{"formula": "ordered Mg₀.₂₅Cd₀.₂₅Zn₀.₅O", "sg": "P3m1", "xc": "TPSS", "CBM effective mass [m0]": 0.16}